r2SCAN meta-GGA run on monoclinic Ga1 Ni1 Sr1 (C2/m) finished: nearest neighbours (Ni–Ga) = 2.43 Å, nearest neighbours (Sr–Ni) = 3.08 Å
r²SCAN+rVV10 run on Cd2PoSe (P-4m2) finished: nearest neighbours (Cd–Se) = 2.68 Å, nearest neighbours (Cd–Po) = 2.87 Å
r²SCAN+U run on monoclinic Ba1 Fe4 Mn2 O11 (Cc) finished: nearest neighbours (Fe–O) = 1.84 Å, nearest neighbours (Mn–O) = 1.89 Å, nearest neighbours (Ba–O) = 2.79 Å
r2SCAN meta-GGA run on orthorhombic Cu8 N1 O11 (Fmm2) finished: nearest neighbours (N–O) = 1.25 Å, nearest neighbours (Cu–O) = 1.87 Å
r2SCAN meta-GGA run on orthorhombic Al1 Co1 Sc1 (Amm2) finished: nearest neighbours (Co–Co) = 2.41 Å, nearest neighbours (Co–Al) = 2.48 Å, nearest neighbours (Sc–Al) = 2.88 Å, nearest neighbours (Sc–Co) = 2.90 Å
r2SCAN meta-GGA run on cubic Al1 Ni1 Pd2 (Fm-3m) finished: nearest neighbours (Pd–Al) = 2.59 Å, nearest neighbours (Pd–Ni) = 2.59 Å
r2SCAN meta-GGA run on orthorhombic Au1 Mn5 Pd6 (Immm) finished: nearest neighbours (Mn–Pd) = 2.66 Å, nearest neighbours (Pd–Au) = 2.80 Å
r²SCAN+rVV10 run on rhombohedral Au1 Br2 K1 (R-3m) finished: nearest neighbours (Au–Br) = 2.39 Å, nearest neighbours (K–Br) = 3.24 Å
r2SCAN meta-GGA run on Sc6MnPd5 (Immm) finished: nearest neighbours (Sc–Pd) = 2.75 Å, nearest neighbours (Sc–Mn) = 2.90 Å
r2SCAN meta-GGA run on hexagonal B1 Mg1 Ni4 (P6/mmm) finished: nearest neighbours (Ni–B) = 1.97 Å, nearest neighbours (Ni–Ni) = 2.41 Å, nearest neighbours (Mg–B) = 2.78 Å, nearest neighbours (Mg–Ni) = 2.78 Å
r2SCAN meta-GGA run on SbAs3 (Pmm2) finished: nearest neighbours (As–As) = 2.51 Å, nearest neighbours (Sb–As) = 2.64 Å
r²SCAN+rVV10 run on monoclinic Ba2 Cl6 Cu1 (P21/c) finished: nearest neighbours (Cu–Cl) = 2.29 Å, nearest neighbours (Ba–Cl) = 3.10 Å
r²SCAN+rVV10 run on monoclinic Cd2 K2 Se2 Te1 (C2/m) finished: nearest neighbours (Cd–Se) = 2.69 Å, nearest neighbours (Cd–Te) = 2.76 Å, nearest neighbours (K–Se) = 3.42 Å
r²SCAN+rVV10 run on Cs3RbK2Bi2 (P3m1) finished: nearest neighbours (K–Bi) = 3.62 Å, nearest neighbours (Rb–Bi) = 3.92 Å, nearest neighbours (Cs–Bi) = 3.94 Å, nearest neighbours (Cs–Cs) = 3.94 Å, nearest neighbours (Cs–Rb) = 3.95 Å
r2SCAN meta-GGA run on orthorhombic Al1 Sr2 Zn2 (Immm) finished: nearest neighbours (Zn–Al) = 2.65 Å, nearest neighbours (Sr–Zn) = 3.32 Å
r2SCAN meta-GGA run on tetragonal Al1 Fe1 V2 (I4/mmm) finished: nearest neighbours (Fe–Al) = 2.53 Å, nearest neighbours (V–Fe) = 2.54 Å, nearest neighbours (V–V) = 2.62 Å
r2SCAN meta-GGA run on TaGe2 (I4/mmm) finished: nearest neighbours (Ta–Ge) = 2.76 Å
r²SCAN+rVV10 run on triclinic C7H12NO5P (P-1) finished: nearest neighbours (H–O) = 1.00 Å, nearest neighbours (H–N) = 1.03 Å, nearest neighbours (C–H) = 1.08 Å, nearest neighbours (C–O) = 1.35 Å, nearest neighbours (C–C) = 1.38 Å, nearest neighbours (P–O) = 1.51 Å
r2SCAN meta-GGA run on monoclinic Cs2 Cu3 F12 In1 (C2/m) finished: nearest neighbours (Cu–F) = 1.90 Å, nearest neighbours (In–F) = 2.04 Å, nearest neighbours (Cs–F) = 3.03 Å
r2SCAN meta-GGA run on tetragonal Ga4 Sc4 Y5 (I4/m) finished: nearest neighbours (Sc–Ga) = 2.87 Å, nearest neighbours (Y–Ga) = 3.07 Å
r²SCAN+rVV10 run on monoclinic Pr2 Rb3 Se6 Sm1 (C2/m) finished: nearest neighbours (Sm–Se) = 2.95 Å, nearest neighbours (Pr–Se) = 3.00 Å, nearest neighbours (Rb–Se) = 3.42 Å
r²SCAN+rVV10 run on C24H24Cl6Sb (P-1) finished: nearest neighbours (C–H) = 1.08 Å, nearest neighbours (C–C) = 1.38 Å, nearest neighbours (Sb–Cl) = 2.38 Å
r2SCAN meta-GGA run on hexagonal Se6 Sn1 Ta3 (P63/mcm) finished: nearest neighbours (Ta–Se) = 2.59 Å, nearest neighbours (Sn–Se) = 2.95 Å
r2SCAN meta-GGA run on tetragonal Au1 Nb1 Pd1 Rh1 (I-4m2) finished: nearest neighbours (Nb–Pd) = 2.79 Å, nearest neighbours (Nb–Rh) = 2.79 Å, nearest neighbours (Rh–Au) = 2.79 Å
r2SCAN meta-GGA run on orthorhombic Ag1 Zn3 (Pmmn) finished: nearest neighbours (Zn–Zn) = 2.69 Å, nearest neighbours (Ag–Zn) = 2.73 Å
r2SCAN meta-GGA run on tetragonal Ba1 P2 Pt2 (I4/mmm) finished: nearest neighbours (Pt–P) = 2.41 Å, nearest neighbours (Ba–Pt) = 3.32 Å
r2SCAN meta-GGA run on SrMgAu2In (I-4m2) finished: nearest neighbours (Au–Au) = 2.77 Å, nearest neighbours (Au–In) = 2.80 Å, nearest neighbours (Mg–Au) = 2.80 Å, nearest neighbours (Sr–Au) = 3.41 Å
r²SCAN+rVV10 run on rhombohedral Cs3 Dy3 Pa1 S8 (R-3m) finished: nearest neighbours (Pa–S) = 2.74 Å, nearest neighbours (Dy–S) = 2.75 Å, nearest neighbours (Cs–S) = 3.49 Å
r2SCAN meta-GGA run on parafransoletite (Ca3Be2(HPO4)2(PO4)2·4H2O) finished: nearest neighbours (H–O) = 0.98 Å, nearest neighbours (P–O) = 1.52 Å, nearest neighbours (Be–O) = 1.60 Å, nearest neighbours (Ca–O) = 2.30 Å
r2SCAN meta-GGA run on URe2 (Cmcm) finished: nearest neighbours (Re–Re) = 2.55 Å, nearest neighbours (U–Re) = 2.94 Å
r2SCAN meta-GGA run on tetragonal Nb2 Ni1 Pd1 (P4/mmm) finished: nearest neighbours (Nb–Nb) = 2.75 Å, nearest neighbours (Ni–Pd) = 2.75 Å
r2SCAN meta-GGA run on monoclinic Al1 Ge1 La2 Pt6 (C2/m) finished: nearest neighbours (Pt–Ge) = 2.46 Å, nearest neighbours (Pt–Al) = 2.51 Å, nearest neighbours (La–Pt) = 3.13 Å